Computed values

HSE06 gives Mn(Ge) in germanium-I (at the measured lattice, charge -1, spin 2, about Cs symmetry, nucleus: Ge with 4 Ge at 2.42 to 2.46 Å, 4.06 Å from the atom with the most spin, mean of 2 alike) (remark: the isotropic part lacks core polarization) a smallest-magnitude principal value of the ⁷³Ge hyperfine tensor of -2.58 MHz, a germanium-73 hyperfine tensor eigenvalue with the middle absolute value of -2.68 MHz and a germanium-73 hyperfine interaction along the principal axis of strongest coupling of -3.25 MHz.
HSE06 predicts that Tc(Ge) in rutile germania (charge +1, spin 1, about C2h symmetry, nucleus: Ge with 6 O at 1.85 to 1.91 Å, 3.48 Å from the atom with the most spin, mean of 4 alike) (remark: the ground state is unsure; the isotropic part lacks core polarization) has a smallest-magnitude principal value of the ⁷³Ge hyperfine tensor of -1.77 MHz, a germanium-73 hyperfine tensor eigenvalue with the middle absolute value of -1.78 MHz and a germanium-73 hyperfine interaction along the principal axis of strongest coupling of -2.37 MHz.
HSE06 predicts that Ir on Si's site in zinc-blende SiGe (space group F-43m) (an ordered alloy, charge 0, spin 1/2, about C3v symmetry, nucleus: Ge with 4 Si at 2.40 Å, 5.99 Å from the atom with the most spin, mean of 3 alike) (remark: the isotropic part lacks core polarization) has a smallest-magnitude principal value of the ⁷³Ge hyperfine tensor of -7.46 MHz, a germanium-73 hyperfine tensor eigenvalue with the middle absolute value of -7.63 MHz and a germanium-73 hyperfine interaction along the principal axis of strongest coupling of -11.5 MHz.